Zn4BeSSe4 (R3m)
functional: DFT-HSE06
computed minimum vertical band gap: 2.727 eV

MgYLa2O (P4/mmm)
functional: DFT-PBEsol
electronic DOS in a window of about ±0.2 eV centered on the Fermi energy: 0.840 states/eV per atom
G_VRH: 35.80 GPa
VRH Young's modulus: 90.50 GPa
C11: 113.4 GPa
C12: 20.20 GPa
C13: 49.15 GPa

AgMgCl3 (R-3)
functional: PBEsol+D3(BJ)
remark: doubtful: it includes the strain energy of another functional's geometry
formation energy per atom: -1.34 eV per atom

ZnHg3Se3Te (Pm)
functional: DFT-r2SCAN
theoretical density: 7.335 g/cm³
average nearest-neighbor distance: 2.589 Å
lattice constant a: 7.129 Å
unit-cell parameter b: 4.358 Å
cell parameter along the c axis: 7.517 Å
conventional unit cell angle β: 90.34 deg

Tl2O6BrCl (R3m)
functional: DFT-HSE06
computed band gap: 5.43 eV

Zn2Ge2P3Bi (C2)
functional: PET-OMAD-S (machine-learned potential)
G_VRH: 33.37 GPa
VRH Young's modulus: 85.85 GPa
Voigt-Reuss-Hill Poisson ratio ν_VRH: 0.286
longitudinal sound speed in the polycrystalline material: 4.518 km s⁻¹
transverse elastic wave velocity in the polycrystal: 2.472 km s⁻¹
ΘD (elastic): 293.0 K

AlGa3PSb3 (Cm)
functional: MACE-MPA-0 (machine-learned potential)
volume per atom: 27.3 Å^3/atom

Rb2AuBr (Fm-3m), on the lattice of Cs2AuBr
functional: vdW-DF-cx
minimum optical phonon frequency ω_min at the Γ point (imaginary modes negative): 49.27 cm⁻¹

Al3InN2P2 (P3m1)
functional: DFT-r2SCAN
remark: without LO-TO splitting
top zone-centre optical mode: 707 cm⁻¹

KAcSe2 (R-3m), (0001) in-plane biaxial strain of -3%
functional: DFT-PBEsol
volume per atom: 32.3 Å^3/atom

ZnPdRhAl (Imm2)
functional: optPBE-vdW
electronic DOS in a window of about ±0.4 eV centered on the Fermi energy: 0.390 states/eV per atom

In2Y2Se3S3 (P1)
functional: r2SCAN+D3(BJ)
mean electronic dielectric constant ε∞: 7.434
polarization-averaged long-wavelength refractive index: 2.727

Hg3SSeTe (P3m1)
functional: DFT-PBEsol
minimum optical phonon frequency ω_min at the Γ point (imaginary modes negative): 17.53 cm⁻¹

BiPbAg (C2/m)
functional: DFT-HSE06
volume per atom: 28.8 Å^3/atom

SiGe4C (P3m1), ε = +2.25% along [1-100], all other strain components zero
functional: DFT (LDA)
computed band gap: 0.00 eV

Si7Ge9 (P3m1), +0.8% uniaxial strain along [0001]
functional: DFT (LDA)
computed band gap: 0.17 eV

Cd3Mg2SSe4 (Imm2)
functional: DFT-PBEsol
remark: doubtful
ε(0): 9.1

Ir2PtNiAl2 (P4mm), on the lattice of Co2PtNiAl2
functional: DFT-HSE06
computed band gap: 0.00 eV

InAlSe2 (Cc)
functional: DFT-PBEsol
remark: doubtful: it relaxed to a cell whose proportions differ from the given one's by over 8%
reciprocal of the direction-averaged inverse hole effective mass: 0.513 m₀
G_VRH: 14.70 GPa
VRH Young's modulus: 37.36 GPa
Voigt-Reuss-Hill Poisson ratio ν_VRH: 0.271
longitudinal sound speed in the polycrystalline material: 3.116 km s⁻¹
transverse elastic wave velocity in the polycrystal: 1.747 km s⁻¹

Si3Ge2Sn (P3m1), -1.6% uniaxial strain parallel to [0001]
functional: DFT-r2SCAN
strain-induced change in total energy: 3.015 meV atom⁻¹
applied uniaxial stress (σ > 0 for tension): -2.568 GPa

AlTi (P21/m)
functional: DFT-r2SCAN
remark: doubtful
⟨vF⟩: 2.365 10⁵ m/s

Pb6S2SeTe3 (C2/m)
functional: DFT-r2SCAN
remark: without LO-TO splitting
top zone-centre optical mode: 158 cm⁻¹

L12 PtPd3 (Pm-3m), -2% biaxial strain in the (001) plane
functional: EAM (force field)
strain-induced change in total energy: 7.598 meV atom⁻¹
direction-averaged in-plane stress σip (positive for tension): -4.269 GPa

In4N2PAs (P3m1)
functional: DFT-HSE06
electronic DOS in a window of about ±0.2 eV centered on the Fermi energy: 0.076 states/eV per atom